DFT results

SrPd2Au10 (space group Fmmm)
functional: r2SCAN
electrons per atom (filled shells, Pd 4d): 9.4
band centre from the Fermi level (filled shells, Pd 4d): -2.42 eV
electrons per atom (filled shells, Au 5d): 9.8
band centre from the Fermi level (filled shells, Au 5d): -4.10 eV

NiPd14Cu (space group Amm2, no. 38)
functional: r2SCAN
electrons per atom (filled shells, Ni 3d): 8.6
band centre from the Fermi level (filled shells, Ni 3d): -2.41 eV
electrons per atom (filled shells, Pd 4d): 9.3
band centre from the Fermi level (filled shells, Pd 4d): -2.62 eV
electrons per atom (filled shells, Cu 3d): 9.8
band centre from the Fermi level (filled shells, Cu 3d): -1.94 eV

C15H14N2O2 (space group P-1, no. 2)
functional: r2SCAN+rVV10
electrons per atom (filled shells, C 2p): 2.7
band centre from the valence band top (filled shells, C 2p): -4.76 eV
electrons per atom (filled shells, H 1s): 0.6
band centre from the valence band top (filled shells, H 1s): -5.68 eV
electrons per atom (filled shells, O 2p): 4.6
band centre from the valence band top (filled shells, O 2p): -3.88 eV

Sc2Nb3Ge3 (space group Amm2, no. 38)
functional: r2SCAN
electrons per atom (filled shells, Sc 3d): 1.9
band centre from the Fermi level (filled shells, Sc 3d): -1.75 eV
electrons per atom (filled shells, Nb 4d): 4.3
band centre from the Fermi level (filled shells, Nb 4d): -2.25 eV
electrons per atom (filled shells, Ge 4s): 1.3
band centre from the Fermi level (filled shells, Ge 4s): -9.21 eV

AgTe2S (space group Cm, no. 8)
functional: r2SCAN+rVV10
electrons per atom (filled shells, S 3p): 4.6
band centre from the Fermi level (filled shells, S 3p): -3.52 eV

ZnWO4 (space group P2/c, no. 13)
functional: r2SCAN
electrons per atom (filled shells, Zn 3d): 9.9
band centre from the valence band top (filled shells, Zn 3d): -4.03 eV
electrons per atom (filled shells, W 5d): 3.0
band centre from the valence band top (filled shells, W 5d): -4.22 eV
electrons per atom (filled shells, O 2p): 4.9
band centre from the valence band top (filled shells, O 2p): -2.69 eV

Pd8AlSn2 (space group Immm, no. 71)
functional: r2SCAN
electrons per atom (filled shells, Pd 4d): 9.4
band centre from the Fermi level (filled shells, Pd 4d): -2.90 eV
electrons per atom (filled shells, Al 3p): 1.9
band centre from the Fermi level (filled shells, Al 3p): -3.84 eV
electrons per atom (filled shells, Sn 5s): 1.3
band centre from the Fermi level (filled shells, Sn 5s): -8.10 eV

Y2Rh12Ge7 (space group P-6)
functional: r2SCAN
electrons per atom (filled shells, Y 4d): 2.0
band centre from the Fermi level (filled shells, Y 4d): -2.80 eV
electrons per atom (filled shells, Rh 4d): 8.4
band centre from the Fermi level (filled shells, Rh 4d): -2.67 eV
electrons per atom (filled shells, Ge 4s): 1.3
band centre from the Fermi level (filled shells, Ge 4s): -9.64 eV

K2Pb2Ge2O7 (space group P-3, no. 147)
functional: r2SCAN
electrons per atom (filled shells, Ge 4s): 0.5
band centre from the valence band top (filled shells, Ge 4s): -6.80 eV
electrons per atom (filled shells, Ge 4p): 1.0
band centre from the valence band top (filled shells, Ge 4p): -3.64 eV
electrons per atom (filled shells, O 2p): 5.0
band centre from the valence band top (filled shells, O 2p): -1.94 eV

BaTiSe3 (space group Cmc21, no. 36)
functional: r2SCAN+rVV10
electrons per atom (filled shells, Ba 5p): 6.0
band centre from the Fermi level (filled shells, Ba 5p): -13.40 eV
electrons per atom (filled shells, Ti 3d): 2.7
band centre from the Fermi level (filled shells, Ti 3d): -2.79 eV
electrons per atom (filled shells, Se 4p): 4.8
band centre from the Fermi level (filled shells, Se 4p): -2.67 eV

NbVRhPt (space group Pmmm, no. 47)
functional: r2SCAN
electrons per atom (filled shells, Pt 5d): 8.8
band centre from the Fermi level (filled shells, Pt 5d): -4.30 eV

KAg2MnCl8 (space group P-1, no. 2)
functional: r2SCAN+U+rVV10
electrons per atom (filled shells, Cl 3p): 5.5
band centre from the valence band top (filled shells, Cl 3p): -2.34 eV